Computed values

Calculations on Ge on Al's site next to La on Al's site in alpha-Al2O3 (R-3c) (charge 0, spin 1/2, about C1 symmetry) with PBEsol on HSE06 geometries (remark: this charge is never the stable one) yield an integrated spin density summed over all Al sites of 0.02 electrons, an integrated spin density summed over all Ge sites of 0.37 electrons, an integrated spin density summed over all La sites of 0.00 electrons and an integrated spin density summed over all O sites of 0.61 electrons.